Computed values

| crystal | symmetry | method | density of states within about 0.2 eV of the Fermi level [states/eV per atom] | mean Fermi velocity [10⁵ m/s] |
|---|---|---|---|---|
| NbW | Cmmm | PW91 | 0.578 | 7.936 |